formula & symmetry & functional & highest spin moment of any atom [μB] \\
\hline
orthorhombic O8 Ta1 Ti3 & #21 & LDA & 0.061 \\